DFT results

Measurements on W2C (phase not stated) find a work function of 4.58 eV (thermionic emission). a (0001)-oriented W2C surface [P-31m] (a half layer of C termination above 3 W) was studied in DFT-r2SCAN, where its WF equals 5.3 eV.

Within DFT-r2SCAN, a (10-11)-oriented Co3Si surface [P63/mmc] (2 Co termination above CoSi) is found to have a WF of 4.3 eV.

Within DFT-r2SCAN, a (0001)-oriented Ag6SiF12 surface [R-3] (3 F termination above 3 F and 3 Ag) is found to have a WF of 6.4 eV.

a (100)-oriented FeGa3 surface [P42/mnm] (2 Ga termination above FeGa2) was studied in DFT-r2SCAN, where its WF equals 4.2 eV.

Within DFT-r2SCAN, a (001)-oriented Y2PdSi2 surface [C2/m] (Si termination above Y) is found to have a WF of 3.1 eV.

a (100)-oriented Hf2Ta2C3 surface [C2/m] (C termination above HfTa) was studied in DFT-r2SCAN, where its WF equals 5.3 eV.

a (111)-oriented rocksalt CeN surface (a half layer of Ce termination above N) was studied in DFT-r2SCAN, where its WF equals 2.6 eV.

Within DFT-r2SCAN, a (100)-oriented CsCl-type IrGa surface [Pm-3m] (a half layer of Ga termination above Ir) is found to have a WF of 4.4 eV.